Simulation summary

| Formula | Case | Functional | Remark | Result |
|---|---|---|---|---|
| unpassivated a-HfO2 slab without adsorbates | tricarbonyl(trimethylenemethane)ruthenium adsorbed on a full inhibitor layer of (dimethylamino)trimethylsilane (bound by SiMe3(NMe2) → SiC3H9* + C2H6N*; 0.8 per nm²), 1.19 nm² surface unit cell | optB88-vdW//r2SCAN+rVV10 | not checked against measurements; one patch of a glass that a learned potential made | molecular ΔE_ads (negative for binding) -1.19 eV |
| bare TiN(100) surface | inhibitor layer of (dimethylamino)dimethyl(octyl)silane (bound by SiMe2(nOct)(NMe2) → SiC12H28N* + ½ H2), 1.78 nm² surface unit cell | rev-vdW-DF2//r2SCAN+rVV10 | r2SCAN+rVV10 missed its lab check on layers' densities and losses; this layer may not form | reaction energy per added molecule from 0 to 0.6 per nm² -0.84 eV |